{"formula": "BiInS", "sg": "C2/m", "xc": "G0W0@r2SCAN (with r2SCAN's spin-orbit coupling added)", "calculated lowest direct G₀W₀ quasiparticle gap including SOC [eV]": 0.65, "calculated G0W0+SOC direct–fundamental gap difference [eV]": 0.00}
{"formula": "TmPt3Si2", "sg": "Imma", "case": "(121) surface", "xc": "r²SCAN", "WF [eV]": 4.54}
{"formula": "L12 AgCu₃(111) surface", "sg": "Pm3̄m", "xc": "the study of adsorption in the RPA (on RPBE's orbitals and structures)", "RPA energy of atop CO relative to its most stable non-atop site [eV]": -0.11}
{"formula": "Rh₃LaGe₂(202̄1) surface", "sg": "P6/mmm", "xc": "r2SCAN+rVV10", "WF [eV]": 4.05}
{"formula": "niobium(III) oxide", "sg": "C2/c", "case": "neutral V_O, oxygen chemical potential at its upper limit", "xc": "r²SCAN", "defect formation enthalpy ΔHf [eV]": 5.44}
{"formula": "SrB₂S₄", "sg": "R3̄", "xc": "PBEsol, at the ground state's structure", "estimated energy of the trivalent cerium 5d state below the bottom of the conduction band [eV]": 1.01}
{"formula": "beta-gallium selenide", "xc": "optB88-vdW", "crystal density [g/cm3]": 4.84, "energy above the lowest-energy combination of other phases [meV/atom]": -68, "measured": "density 5.03 g/cm³ (hexagonal)"}
{"formula": "SnIrO4", "sg": "Cmmm", "xc": "r²SCAN", "elongation of the crystal's equilibrium form": 1.03, "equilibrium crystal shape (ECS) flatness": 1.42, "Wulff area ratio A_{hkl}/A_total for the dominant form [%]": 31, "⟨γ⟩_Wulff [J m⁻²]": 1.631, "formation energy of a 5 nm nanoparticle [eV per atom]": -1.163, "Wulff shape sphericity Ψ": 0.92}
{"formula": "half-Heusler SnPtTi", "case": "start: r²SCAN", "xc": "GW (G0W0@r2SCAN)", "calculated band gap [eV]": 1.00}
{"formula": "BaGa(BO3)F2", "sg": "P63/m", "xc": "G0W0@r2SCAN, before the exciton", "calculated fundamental gap from G0W0 without electron–hole interaction [eV]": 8.72}
{"formula": "Ta₂InBiO₈", "sg": "P1̄", "xc": "r²SCAN", "depth of the electron polaron state below the conduction band minimum [eV]": 1.14, "energy gain on self-trapping of an excess electron [eV]": 0.23, "Ta-centered electron polaron level depth [eV]": 0.00}
{"formula": "Ta4Nb2C5", "sg": "C2/m", "case": "neutral C vacancy", "xc": "r²SCAN", "vacancy formation energy of the most electronegative element [eV]": 1.02, "change in total cell magnetization due to one vacancy [μ_B]": 0.00}
{"formula": "MgGd₃O", "sg": "Pm3̄m", "xc": "r2SCAN+rVV10", "crystal density [g/cm3]": 7.37, "energy above the lowest-energy combination of other phases [meV/atom]": 21, "E_coh [eV per atom]": 4.78, "DOS(EF) [per eV per atom]": 0.70}
{"formula": "InIr", "sg": "C2/m", "xc": "r²SCAN", "calculated band gap [eV]": 0.00}
{"formula": "SmCsS₂", "sg": "R3̄m", "xc": "r2SCAN+rVV10", "ΔHf [eV per atom]": -2.15}
{"formula": "SnGa₂Te", "sg": "I4̄2d", "xc": "QSGW", "calculated band gap [eV]": 0.82}
{"formula": "γ-Ni₃₁Si₁₂", "case": "Liᵢ", "xc": "r²SCAN", "remark": "with one Ni atom pushed out of its site, with the framework broken", "binding energy of a single interstitial Li atom [eV]": -0.07}
{"formula": "Al₃TaZr₄(301) surface", "sg": "I4/mcm", "xc": "r²SCAN", "surface energy [J m⁻²]": 2.01}
{"formula": "Zr₂N", "sg": "P4₂/mnm", "xc": "r²SCAN", "elongation of the crystal's equilibrium form": 1.05, "equilibrium crystal shape (ECS) flatness": 1, "Wulff area ratio A_{hkl}/A_total for the dominant form [%]": 42.5, "⟨γ⟩_Wulff [J m⁻²]": 2.07, "formation energy of a 5 nm nanoparticle [eV per atom]": -1.118, "Wulff shape sphericity Ψ": 0.95}
{"formula": "Pt₇CoN₁₆", "sg": "R3̄", "xc": "r2SCANh", "net spin moment [μB/atom]": 0.00}
{"formula": "C15 CaAl2", "sg": "Fd-3m", "case": "(110) surface", "xc": "r²SCAN", "WF [eV]": 3.80}
{"formula": "SiC₆P₂H₁₈Cl₄(110) surface", "sg": "P2₁/c", "xc": "r2SCAN+rVV10", "surface energy [J m⁻²]": 0.15}
{"formula": "ZnRu₄P₂(301) surface", "sg": "Pnma", "xc": "RPBE", "WF [eV]": 4.44}
{"formula": "Bi₃RhMn", "sg": "Cmmm", "xc": "r²SCAN", "shear modulus [GPa]": 10, "Young's modulus (Y) [GPa]": 29}
{"formula": "Co₃Fe₂Ge(001) surface", "sg": "Immm", "xc": "r²SCAN", "surface energy [J m⁻²]": 1.84}
{"formula": "orthorhombic MgGeN2", "sg": "Pna21", "xc": "r²SCAN", "V/N [Å³/atom]": 11.8}
{"formula": "MgCu₂SiSe₃S", "sg": "Cm", "xc": "derived from a search for surface states (r2SCAN)", "surface band gap as a percentage of the bulk gap at the semi-local level [%]": 100}
{"formula": "Mo₇OsCu₁₆O₃₂", "sg": "P1", "xc": "r²SCAN", "shear modulus [GPa]": 19, "Young's modulus (Y) [GPa]": 51}
{"formula": "CaNi2Al", "sg": "Pmma", "xc": "r²SCAN", "crystal density [g/cm3]": 4.55, "energy above the lowest-energy combination of other phases [meV/atom]": 107, "E_coh [eV per atom]": 4.04, "DOS(EF) [per eV per atom]": 0.67}
{"formula": "Sn₂Be₂AsP₃", "sg": "C2", "case": "Si_P", "xc": "r2SCAN, against HSE06's band edges", "ionisation energy of the defect's deepest level with respect to the closer band edge [eV]": 0.22, "acceptor ionization energy [eV]": 0.22, "classical capture barrier [eV]": 2.41, "acceptor PL peak energy [eV]": 1.13}
{"formula": "Zr₂CN", "sg": "R3̄m", "xc": "PBEsol", "shear modulus [GPa]": 181, "Young's modulus (Y) [GPa]": 439}
{"formula": "CrNi₂Se₄(110) surface", "sg": "Imma", "xc": "r²SCAN", "surface energy [J m⁻²]": 0.53}